Computed values

- W3MoSe4Te4 [Pm], Br substituting for Te (site 3 of 4), 25% Br: r²SCAN+D3(BJ) density of states within about 0.4 eV of the Fermi level 0.247 states/eV per atom
- UCo3 [R-3m]: PBEsol+SOC density of states within about 0.4 eV of the Fermi level 1.709 states/eV per atom
- Mg2ScSn3(1 0 0) surface [Cmmm], 9.0 Å thick film: HSE06 hybrid DFT work function 3.9 eV
- Cd6Te3S2Se [Cm]: DFT (PBEsol) mean electron mass 0.07 electron masses
- Ta4Rh3 [P6/mmm], Va_Rh (q = 0) defect, periodic cell with 28 atoms: r²SCAN+SOC density of states within about 0.4 eV of the Fermi level 0.739 states/eV per atom
- YCo2AlC [Cmcm]: DFT-LDA (remark: doubtful: it includes the strain energy of another functional's geometry) energy of formation -0.4 eV per atom
- Ag5Cu3 [C2/m], (100) surface, 9.0 Å film: HSE06 hybrid DFT (remark: doubtful: it includes the strain energy of another functional's geometry) surface energy 1.1 J/m²
- YPdBC(1 0 0) surface [P4/nmm], 9.3 Å thick film: r2SCAN meta-GGA mean distance to the nearest neighbour 1.886 Å, distance between the film's outermost nuclei 7.654 Å, shortest distance between two atoms 1.427 Å
- Y4FeGa12 [Im-3m]: GAM (remark: doubtful) density of states within about 0.4 eV of the Fermi level 0.358 states/eV per atom, spin polarisation near the Fermi level -31.24 %
- TiVMoPt [F-43m]: PET-MAD-S 1.6 (machine-learned potential) (remark: without LO-TO splitting) top optical phonon 255 cm⁻¹
- La2Pd4InAl [P-3m1], Sn substituting for In, 1 in 4: AM05 density of states within about 0.4 eV of the Fermi level 0.566 states/eV per atom
- L10 AuCu: DFT (PBEsol) elastic constant C33 181.6 GPa, elastic constant C44 74.58 GPa, Poisson's ratio (Hill average) 0.396, longitudinal speed of sound in a polycrystal 3.836 km/s, transverse speed of sound in a polycrystal 1.593 km/s, elastic Debye temperature 221.6 K
- SnTaO3(1 0 0) surface [C2], 5.2 Å thick film: r²SCAN+D3(BJ)-ATM calculated band gap 1.4 eV
- RuIr2Si2(11-20) surface [P-3m1], 11.9 Å thick film: r2SCAN meta-GGA density of states within about 0.2 eV of the Fermi level 0.646 states/eV per atom
- Pt4AgZn5 [P4/mmm], neutral Pt vacancy (site 2 of 2), 40-atom cell, from the pure elements: OFR2 (remark: doubtful: it includes the strain energy of another functional's geometry) defect formation energy 1.3 eV
- BaAgBi(1 0 0) surface [P4/nmm], 7.5 Å thick film: r²SCAN+D3(BJ)-ATM surface energy 0.7 J/m²
- ScPdSi, (11-20) thin film, approximately 11 Å thick, indexed in the ordered unit cell, with Ni on the outermost Pd sites: DFT (PBEsol) work function 4.2 eV
- Ti5Rh4Pt(1 0 1) surface [P4/mmm], 5.7 Å thick film: DFT (PBEsol) work function 4.2 eV
- AgZnPO4(1 0 0) surface [I-4], 7.7 Å thick film: SCAN+rVV10 electron affinity 4.7 eV
- Ti2Nb2CN3(1 1 0) surface [P4/mmm], 8.6 Å thick film: r2SCAN meta-GGA surface energy 1.5 J/m²
- PdSi2P3 [Imm2]: optB88-vdW density of states within about 0.4 eV of the Fermi level 0.151 states/eV per atom
- Lu2Te3(0 0 1) surface [Fddd], 18.9 Å thick film: r²SCAN+rVV10 calculated smallest direct gap 1.075 eV
- B2 BeCu(1 1 0) surface, 3.8 Å thick film: r2SCAN meta-GGA surface energy 1.9 J/m²
- Ti3MoC4 [R-3m], Ti_Mo (q = 0) defect, pure-element reservoirs, 32-atom supercell: MACE-MPA-0 (machine-learned potential) defect formation energy -2.1 eV